DFT results

| formula | case | method | remark | Arrhenius activation energy for molecular desorption (400 °C) [eV] | log10 of the prefactor of molecular desorption in s⁻¹ at 400 °C | log10 of the rate constant for non-dissociative desorption in s⁻¹ at 250 °C | log10 of the rate constant for non-dissociative desorption in s⁻¹ at 400 °C | log10 of the rate constant for non-dissociative desorption in s⁻¹ at 550 °C |
|---|---|---|---|---|---|---|---|---|
| hydroxylated monoclinic ZrO2(-111), with 4.5 bridging OH per nm² | MoO2Cl2 adsorbed on a full inhibitor layer of acetylacetone (enol) (bound by Hacac + OH* → C5H7O2* + H2O; 3.0 per nm²), less one molecule per cell,, 1.33 nm² cell | transition-state theory on r2SCAN+rVV10 | not checked against measurements; the reference layer relaxed to a lower form; with estimated vibrations | 1.33 | 18.7 | 5.9 | 8.7 | 10.5 |